Simulation summary

According to DFT-HSE06, N_O near the a-HfO2/a-InGa3Zn2O8 interface (1.1 Å from interface 1 in a-HfO2, coordinated by 3 Hf) (remark: one site in one model; includes a wider rearrangement of the stack; not converged with the cell's size; this method missed its lab check; includes rebonding) has a mass-weighted displacement ΔQ between charge states +4 and -1 of 38.0 amu^½ Å. According to DFT-r2SCAN, Na_Mg–N_O in periclase (MgO) (lowest formation energy configuration for each q) (remark: not checked against measurements) has a relaxation volume in charge state -1 with the Fermi level at the valence band maximum of 8.3 Å3 and a relaxation volume for q = -1, E_F at the CBM of -1.5 Å3. According to DFT-HSE06, interstitial O near the interface of amorphous Al2O3 on bixbyite In2O3(001) (7.5 Å into the bixbyite In2O3 from interface 1, bonded to 1 In + 2 O at charge +2, bonded to 4 In at charge -2, Fermi level at the VBM of bixbyite In2O3, against O2 molecules) (remark: one site in one model; the defect moves or rebonds away from this site; its depth differs with its charge; not checked against measurements) has a formation energy (q = -1) of 4.62 eV and a formation energy (q = -2) of 6.59 eV. According to HSE06 ΔSCF on r2SCAN+rVV10 geometries, a surface O atom (bonded to H and Zr, and to Ga of the adsorbate; 0.9 Å above the adsorbate-free surface's top heavy atom) beside intact adsorbed GaEt3 on hydroxylated monoclinic ZrO2(-111), with 4.5 bridging OH per nm² (coverage 0.75 per nm²) (remark: its lab check passed, but had no case like this; a bond of the surface opens) has an O 1s BE (vs. E_vac of the adsorbate-free surface, one-point calibration to experiment) of 535.95 eV and a XPS chemical shift of O 1s from the substrate component of 1.32 eV. According to r2SCAN+rVV10, a C atom (bonded to 2 H and 2 C; one of 2 alike) of intact adsorbed trimethyl(pyrrolidino)silane on clean Cu(111) surface (surface coverage 0.67 nm⁻²) has a C-H bond length (min) of 1.09 Å, a C-H bond length (max) of 1.10 Å, a carbon–carbon bond length of 1.52 Å and a z − z(top heavy atom of the adsorbate-free surface) of 3.2 Å. At the DFT-r2SCAN level, AlP (F-43m) with S on 1.56% of the P sites (3.8×10²⁰ cm⁻³) (periodic array of neutral dopants, at the undoped r2SCAN lattice, no spin-orbit coupling) (remark: not checked against measurements) shows a Fermi level referenced to the CBM in the charged, jellium-compensated undoped cell with as many conduction electrons of 0.234 eV. According to DFT-r2SCAN, Cr on Co's site in CoSi2 (space group Fm-3m) has a q_Bader(Cr) of 0.19 e, a local magnetic moment on Cr of 1.97 μB and a shortest chromium-silicon distance of 2.40 Å. At the DFT-HSE06 level, Cr_Ti in anatase TiO2 (charge +2, spin 1, about Cs symmetry, nucleus: Cr with 6 O at 1.62 to 2.06 Å, part of the defect and with the most spin) (remark: transition-metal guests' couplings missed their lab check; a lower, rearranged state exists; the ground state is unsure; the orbital term is left out, and may be large) shows an A_iso(⁵³Cr) of 17.0 MHz and a ⁵³Cr dipolar hyperfine coupling A_dip (A∥ = A_iso + 2A_dip) of 14.1 MHz. According to DFT-PBEsol, the band of the antisymmetric N-H stretch of weakly hydrogen-bonded NH2 bonded to Si (one mode per cell) at the reacting site after the step N-H* + N-HfCl3* → (N)2HfCl2* + HCl (earlier: HfCl4 binds at N-H and loses Cl as HCl) on β-Si3N4(0001) with 6.0 NH2 and 6.0 NH per nm² (1.5 nm² cell) (remark: not checked against measurements; another conformer than in r2SCAN+rVV10; the product may have lower forms; rough, from few k-points) has an in-plane IR intensity per cell (x + y) of 62 km/mol. At the HSE06 ΔSCF on r2SCAN geometries level, Ge_Cd in zinc-blende CdTe (space group #216) (charge 0, atom: Te with 3 Cd at 2.84 Å and 1 Ge at 2.89 Å, 2.9 Å from the defect) (remark: such values missed their lab check, which had only other elements) shows a ΔE_B(Te 3d) relative to the perfect crystal of -0.13 eV. According to PBEsol on rescaled r2SCAN geometries, a free-standing 1.09 nm diameter [100] nanowire of Pt2Si (space group #139) (24 atoms per unit cell, composition Pt16Si8) has a Fermi-level DOS per atom of 0.544 states/(eV atom). At the r2SCAN on HSE06 geometries level, Si on Al's site next to interstitial H in theta-Al2O3 (space group C2/m) (charge +1, spin 1/2, on the Al site with 4 O at a mean 1.77 Å, about C1 symmetry, nucleus: Al with 6 O at 1.86 to 1.99 Å, 4.0 Å from the atom with the most spin) (remark: this charge is never the stable one; the isotropic part lacks core polarization) shows a ²⁷Al isotropic hyperfine coupling constant of 20.6 MHz and an axial part b of the aluminum-27 hyperfine interaction (A∥ = A_iso + 2b) of 1.62 MHz. According to DD-PBE0 on HSE06 geometries, S_N–S_N in wurtzite AlN (charge -1, spin 1/2, about Cs symmetry, nucleus: N with 4 Al at 1.85 to 1.91 Å, 3.25 Å from the atom with the most spin) has an isotropic hyperfine parameter A_iso of ¹⁴N of 32.0 MHz, a ¹⁴N anisotropic hyperfine constant b (A∥ = a + 2b) of 2.21 MHz, a ¹⁴N nuclear quadrupole coupling constant of -0.25 MHz and a Voronoi spin population of the atom of 0.062 electrons. At the r2SCAN-D4/SMD//B3LYP-D4 level, aqueous-phase scission of the silicon–oxygen bond in SiF3-OSi(OH)3 (a molecular model for SiO2) by the F⁻ ion (1 M etchant, no further explicit water, associative path) (remark: this method missed its lab check; the change with temperature is unreliable; rough, as its top isn't a saddle; with so few waters the barrier may be far off) shows a log10 of the reaction rate per bond in 1/s from the Eyring equation at 80 °C with 1 M etchant of -7.8. According to DFT-r2SCAN, an O atom (bonded to 2 Ga and 2 Zn; 3.02 Å from the defect) at an O vacancy (charge +2; the missing O was bonded to 4 Zn; nearest metals Zn at 2.3 Å, Zn at 2.5 Å, Zn at 2.7 Å, Zn at 2.7 Å and Ga at 3.3 Å) in Ga-Zn-O in the amorphous phase (Ga:Zn at. ratio 1:1) (remark: not checked against measurements; a learned potential made the glass; without the cell's charged background, about 0.2 eV higher per unit of positive charge; with the core hole its sign may differ) has an initial-state chemical shift of the O 1s binding energy from its mean in the defect-free film of -0.19 eV and a defect-induced initial-state shift in the O 1s binding energy of the same atom of -0.08 eV. According to DFT-r2SCAN, the 12 non-hydroxyl O atoms (those within 4 Å of the defect) at interstitial H (charge +1; as a hydroxyl; nearest metals Ga at 2.5 Å, Ga at 2.5 Å, In at 2.8 Å, In at 2.8 Å and Ga at 3.2 Å) in amorphous InGaZnO4 (remark: not checked against measurements; a learned potential made the glass; includes a lasting rearrangement of the glass; without the cell's charged background, about 0.2 eV higher per unit of positive charge) has an initial-state ⟨E_B(defect) − E_B(no defect)⟩ for the O 1s level of the same atoms of -0.05 eV. According to ωB97M-V/SMD//B3LYP-D4, the aqueous cleavage of the Sn-O bond of Sn(OH)3-OIn(OH)2(H2O) (a cluster model of an oxide of In, Ga, Zn or Sn, such as IGZO or ITO) by HF with H3O⁺ (pathway with the new ligand coordinating to the metal first, 3 additional explicit waters, preformed etchant complex at 1 mol/L) (remark: this method missed its lab check; includes the metal's uptake of water; the metal may hold too few waters; forms with a further bridge, which can be much lower, were left out) has an electronic energy ΔE of intermediate 1 (bond unbroken, new ligand other than H₂O on the metal centre) with respect to the free reactants of -270.0 kJ/mol, an electronic energy of the transition state involving 2 hydrogen transfers (TS2) referenced to the infinitely separated reactants of -208.5 kJ/mol, an electronic energy ΔE of intermediate 2 measured from the isolated reactants, with the bond retained and a new non-aqua ligand on the metal of -223.2 kJ/mol and an electronic energy ΔE of the third TS (rupture of the Sn–O bond) measured from the isolated reactants of -216.1 kJ/mol. According to DFT-HSE06, C on O's site next to Ga on Hf's site in HfZrO4 (space group Pc) (polar orthorhombic phase, Hf and Zr in alternate (001) planes, charge 0, spin 1/2, on the O site with 2 Hf and 1 Zr at a mean 2.11 Å, about C1 symmetry, nucleus: Hf with 7 O at 2.09 to 2.29 Å, 3.06 Å from the atom with the most spin) (remark: this charge is never the stable one; the isotropic part lacks core polarization) has a smallest-magnitude principal value of the ¹⁷⁷Hf hyperfine tensor of 21.0 MHz, a principal component of A(¹⁷⁷Hf) with the second-largest magnitude of 21.1 MHz and a ¹⁷⁷Hf HFC principal value A_ii (greatest in magnitude) of 24.6 MHz. At the HSE06 ΔSCF on r2SCAN+rVV10 geometries level, a surface In atom (bonded to 5 O; 1.5 Å below the adsorbate-free surface's top heavy atom) beside the adsorbed product of the step O-Sn(NMe2)3* + H2O → O-Sn(NMe2)2(OH)* + HNMe2 (earlier: Sn(NMe2)4 binds at O-H and loses NMe2 as HNMe2) on hydroxylated (111)-oriented slab of bixbyite In2O3 with 3.4 bridged OH groups per nm² (surface coverage 0.56 nm⁻²) (remark: its lab check passed, but had no case like this; the product may have lower forms) shows a XPS chemical shift of In 3d5/2 from the substrate component of 0.48 eV. At the r2SCAN on r2SCAN+rVV10 geometries level, a free-standing ZrO2 slab (parent phase: polar orthorhombic Pca21, orientation: (010), cation layers: 6) (spontaneous polarization along c, 2×1 cell, bare surfaces, 1 Zr replaced by Ge per 54 Å² cell, dopants in the outermost cation plane) (remark: not checked against measurements) shows a dopant solution energy (source: rutile GeO2, sink: monoclinic ZrO2) of -0.242 eV per Ge and a dopant-induced shift in the vacuum-level step ΔE_vac (dopant side minus far side) of -0.19 eV. At the ωB97M-V/C-PCM//B3LYP-D4 level, OH⁻ attack on the Si-O bond of the cluster Si(OH)3-OC2H5 representing deposited SiO2, aqueous phase (explicit solvation by 3 further H2O, 1 mol dm⁻³ etchant, by an associative mechanism) (remark: this method missed its lab check; the change with temperature is unreliable) shows a log10 of the reaction rate per bond in 1/s from the Eyring equation at 80 °C with 1 M etchant of 5.6. At the LAK on r2SCAN geometries level, an In atom (bonded to 5 O at 2.05 to 2.31 Å) in In-Ga-O in the amorphous phase (In:Ga at. ratio 2:1) (melt-quench model no. 3, without defects) (remark: such values missed their lab check, which had only other elements; a learned potential made the glass) shows an indium-115 quadrupolar coupling C_Q of 121 MHz. At the DFT-r2SCAN level, Li_i–Ge_Si in α-quartz SiO2 (space group #154) (in the q = -1 charge state) shows an average net Bader charge of 2 oxygen atoms at a distance of 4.6 Å from the defect centre of -1.64 e. At the optB88-vdW//rev-vdW-DF2 level, SiH2I2(a) → SiHI2(a) + H(a) on Si-terminated NiSi2(111) predosed to a coverage of 15.6 Ni atoms/nm² (simulation cell of 1.15 nm² in the surface plane) (remark: the same calculation in rev-vdW-DF2 missed its lab check on clean surfaces' barriers; it binds differently on the clean surface; the top lies below the separated reactants or products) shows a difference in gas-referenced transition-state energy between the covered and clean surfaces (covered − clean) of -2.42 eV.